{"formula": "amorphous In-Ga oxide (In:Ga = 1:2)", "case": "Ga atom (bonded to 5 O; 3.36 Å from the defect) at an O vacancy (charge +2; the missing O was bonded to 2 In and 1 Ga; nearest metals Ga at 2.0 Å, In at 2.1 Å, In at 2.5 Å, In at 3.0 Å and In at 3.2 Å)", "xc": "HSE06 on r²SCAN geometries", "remark": "such values missed their lab check; a learned potential made the glass", "quadrupole coupling C_Q of ⁷¹Ga [MHz]": 25.9}
{"formula": "Si (elemental silicon)", "case": "complex of Au on a lattice site and N on a lattice site, most stable geometry for each charge state", "xc": "hybrid DFT (HSE06)", "relaxation volume (charge -1, Fermi level at the valence band top) [Å³]": -17.9, "relaxation volume (charge -1, Fermi level at the conduction band bottom) [Å³]": -15.1, "slope of the formation energy with tensile biaxial strain in the (001) plane (charge -1, Fermi level at the valence band top, minimum over orientations) [meV/%]": 87, "slope of the formation energy with tensile biaxial strain in the (001) plane (charge -1, Fermi level at the valence band top, maximum over orientations) [meV/%]": 163, "slope of the formation energy with tensile strain under uniaxial stress along [110] (charge -1, Fermi level at the valence band top, minimum over orientations) [meV/%]": 28, "slope of the formation energy with tensile strain under uniaxial stress along [110] (charge -1, Fermi level at the valence band top, maximum over orientations) [meV/%]": 125}
{"formula": "4H-carborundum", "case": "complex of a F-for-C substitution and a Sc-for-Si substitution, polytype: 4H, defect charge: +1, total spin: 1/2, C site: hexagonal, Si site: quasi-cubic, approx. defect point group: Cs", "xc": "r²SCAN on HSE06 geometries", "net spin on all the C atoms [electrons]": 0.23, "net spin on all the F atoms [electrons]": 0.11, "net spin on all the Sc atoms [electrons]": 0.10, "net spin on all the Si atoms [electrons]": 0.57}
{"formula": "Hf₀.₅Zr₀.₅O₂ + 6.25 at.% Ba + 6.25 at.% W (cation basis), orthorhombic Pbca, antipolar", "case": "zero stress, one Hf₁₄Zr₁₄Ba₂W₂O₆₄ special quasirandom structure (SQS)", "xc": "DFT (r2SCAN)", "remark": "not checked against measurements", "calculated band gap (counting any defect levels) [eV]": 2.42}
{"formula": "the aqueous oxidation of the Si-Si bond of SiF3-SiH2F (a cluster model of silicon) by HO2⁻", "case": "3 further explicit waters, etchant at 1 mol/L, multistep oxidation", "xc": "ωB97M-V/C-PCM//B3LYP-D4", "remark": "this method missed its lab check", "Gibbs energy of the reactant complex relative to the separated reactants (25 °C) [kJ/mol]": 18.0, "Gibbs energy of the first transition state relative to the separated reactants (Si-O forms and 2 H transfers, 25 °C) [kJ/mol]": 19.5, "Gibbs energy of the first intermediate relative to the separated reactants (adduct, 25 °C) [kJ/mol]": -90.7, "Gibbs energy of the second transition state relative to the separated reactants (Si-O forms, Si-O breaks and H transfer, 25 °C) [kJ/mol]": -43.9, "Gibbs energy of the second intermediate relative to the separated reactants (with the bond whole, 25 °C) [kJ/mol]": -82.0, "Gibbs energy of the third transition state relative to the separated reactants (Si-O forms, Si-Si breaks, O-O breaks and H transfer, 25 °C) [kJ/mol]": -50.4}
{"formula": "α-quartz silicon(IV) oxide", "sg": "No. 154", "case": "complex of a F-for-O substitution and the O vacancy, overall spin moment 0 μB when the defect charge is +1, 1 μB when it is 0", "xc": "HISS", "remark": "one vibration describes it poorly; such barriers missed their lab check, and real ones can be far lower", "Marcus capture barrier (electron capture at charge +1) [eV]": 0.06, "Marcus capture barrier (hole capture at charge 0) [eV]": 1.23}
{"formula": "amorphous In-Zn-O with In:Zn = 2:1", "case": "O atom (bonded to 3 In; 2.82 Å from the defect) at an O vacancy holding two H (charge +2; as one H on metal and a hydroxyl; the missing O was bonded to 2 In and 2 Zn; nearest metals Zn at 2.2 Å, In at 2.2 Å, Zn at 2.3 Å, In at 2.6 Å and In at 2.9 Å)", "xc": "DFT (r2SCAN)", "remark": "such values missed their lab check; a learned potential made the glass; includes a lasting rearrangement of the glass", "quadrupole coupling C_Q of ¹⁷O [MHz]": 5.53, "field-gradient asymmetry η": 0.27}
{"formula": "Ti3SiC2", "sg": "P63/mmc", "case": "Ta migration by the vacancy mechanism, starting from Ta on Si's site and a vacancy of Si, whose lowest pair has Ta moved to Ti's site", "xc": "DFT (r2SCAN)", "remark": "not checked against measurements; activation energies built on it missed their lab check", "migration barrier (within the (001) plane) [eV]": 1.23, "top of the highest hop in which the guest moves (above the lowest guest-vacancy pair) [eV]": 1.23}